Computed values

According to HSE06, a Zn interstitial defect in cubic GaP (in the lowest-energy configuration along its migration path) (remark: not checked against measurements) has an isotropic principal value of the elastic dipole (positive if it expands the crystal) (charge +2, Fermi level at the valence band top) of 9.4 eV.

At the RPBE level, Hf on Fe's site in bcc Fe in Im-3m (remark: this method missed its lab check) shows an isotropic principal value of the elastic dipole (positive if it expands the crystal) of 11.3 eV.